* CsErCdTe3 [Cmcm]: HSEsol (remark: 4f levels left out) calculated electronic band gap 2.12 eV
* Pd8Te [I4/mmm]: r²SCAN median-to-maximum ratio of the plasma frequencies along the three principal axes 0.91, solar absorption efficiency of a flat surface 29 %, visible light transmittance of a film 10 nm thick 24 %, negative of the ratio of the real to the imaginary part of the permittivity at 633 nm 0.77, power reflection coefficient at 633 nm 70 %, ΔR between polarizations at 633 nm 1 points
* orthorhombic Y2ZrO5 [Pnma]: HSEsol total magnetic moment per atom 0.00 μB/atom
* monoclinic Mn2CrI4Br2 [C2/m]: r²SCAN frequency of the most intense IR-active mode 129 1/cm, maximum IR mode intensity 370 km/mol per formula unit, total integrated infrared absorption intensity per unit volume 3.40 km/mol per Å³, strength of the most intense infrared absorption line normalised to the summed strength of all lines 36 %, maximum phonon frequency ω_max at the Gamma point (no NAC) 222 1/cm
* hexagonal Ba3Fe2WO9 [P63/mmc]: r2SCAN+U shear modulus 76 GPa, Young's modulus 193 GPa
* L10 MnGa [P4/mmm]: r2SCAN+rVV10 hyperbolic bandwidth 0.00 eV, chroma in the L*a*b* color space 2, color coordinate L* 74, redness (a*) 2, CIE b* 0.0, lowest plasma energy Ep over electric-field directions 3.21 eV
* Sb5Se [Imm2]: r2SCAN+rVV10, with independent particles extinction coefficient κ of the film at a wavelength of 365 nm 3.24, thin-film refractive index (n) at λ = 365 nm 0.98
* monoclinic Ni3(PO4)(P2O7) [P21/c]: r2SCAN+U shear modulus 44 GPa, Young's modulus 107 GPa
* rhombohedral AgGaSiO4 [R3c]: TASK calculated direct–fundamental bandgap difference (TASK) 0.00 eV
* orthorhombic La2Te [Pnma]: r2SCAN+rVV10 calculated electronic band gap 0.00 eV
* tetragonal CuInSiSe4 [I-4]: HSE calculated electronic band gap 2.15 eV
* tetragonal TaCo2Al5 [I4/mmm]: r²SCAN shear modulus 117 GPa, Young's modulus 283 GPa
* spiroffite (Mn2Te3O8): derived from displacements and Berry phases for the dielectric response (r2SCAN+U) lowest polar transverse optical phonon frequency ωTO 76 1/cm
* trigonal Ti2SiO6 [P-31m]: B3LYP total magnetic moment per atom 0.00 μB/atom
* orthorhombic SnBr2 [Pnma]: optB86b-vdW density 5.01 g/cm³, energy above the lowest-energy combination of other phases -277 meV/atom; vs measured: density 4.92 g/cm³
* tetragonal Rb3CuO2 [P41212]: HSE formation energy from the elements -0.98 eV atom⁻¹
* orthorhombic Nd3Ni2Sn7 [Cmmm]: r²SCAN shear modulus 42 GPa, Young's modulus 106 GPa
* monoclinic Ni3Sb2Te2 [Cm]: r²SCAN intrinsic resistivity at 300 K 21.7 μΩ-cm
* tetragonal K4TeO5 [I4]: r²SCAN density 3.38 g/cm³, energy above the lowest-energy combination of other phases -60 meV/atom, atomisation energy per atom 3.59 eV atom⁻¹
* orthorhombic Be2PN3 [Cmc21], (100) slab: r²SCAN ionization potential 6.45 eV
* triclinic Li8Fe4O11 [P1]: r2SCAN+U+rVV10, with HSE06's ε∞ static k value 15.7
* monoclinic Ca2DyTaO6 [P21/c]: r2SCANh density 6.63 g/cm³, energy above the lowest-energy combination of other phases 3 meV/atom
* orthorhombic Ca2SiSe4 [Pnma]: phonons at Γ and the response to a field (r2SCAN+rVV10) static dielectric constant used in AMSET 8.2, effective PO phonon energy ħω_PO 31 meV
* stannite Cu2ZnGeS4: an optimally tuned hybrid (PBE-based, with a spin-orbit correction) calculated energy difference ΔEg between the smallest direct and fundamental band gaps using the optimally tuned (OT) hybrid 0.00 eV
* orthorhombic GeSi3O8 [Immm], (233) slab: r²SCAN surface energy σ 1.54 J/m2
* double perovskite Sr2ScTaO6 [P21/c]: r²SCAN shear modulus 91 GPa, Young's modulus 231 GPa
* rhombohedral Mg4HgS5 [R3m]: DD-r2SCANH with spin-orbit coupling calculated electronic band gap 2.99 eV
* delta-TaN: r²SCAN solar absorption efficiency of a flat surface 7 %, visible light transmittance of a film 200 nm thick 0.00 %, negative of the ratio of the real to the imaginary part of the permittivity at 555 nm 3.75, power reflection coefficient at 555 nm 90 %, ΔR between polarizations at 555 nm 0 points
* Ba2YF7 [C2/c]: r2SCAN0, of the electrons alone, at long wavelengths birefringence 0.010, refractive index 1.546
* Nb3SBr4Cl3 [P3m1]: r2SCAN+rVV10 cell volume per atom 24.0 Å³ per atom
* orthorhombic K2NiP2 [Cmcm], plane: (0 0 1), donors: 5, acceptors: 5, bias: 0.3, permittivity: 12.7: r2SCAN with spin-orbit coupling calculated excess of the smallest direct bandgap over the fundamental bandgap 0.05 eV, n-side electron DOS mass 5.00 m0
* tetragonal AuPb2Sn [I-42m]: the Boltzmann equation for a metal (on r2SCAN's electron-phonon coupling, with PBEsol's spin-orbit correction) electron mean free path λ at room temperature (r2SCAN, with any SOC correction) 2.1 nm, ρph(300 K) 127.76 μΩ-cm, line resistivity at 8 nm linewidth and 300 K (square cross-section, r2SCAN with any spin-orbit coupling correction) 82.3 μΩ-cm, Drude momentum relaxation time of electrons at room temperature in r2SCAN, with any spin-orbit coupling correction included 3.2 fs, resistivity anisotropy ρ_max/ρ_min (r2SCAN, with any spin-orbit correction) 2.98, minimum over directions of the phonon-limited resistivity ρ at room temperature (r2SCAN, with SOC correction if any) 71.14 μΩ-cm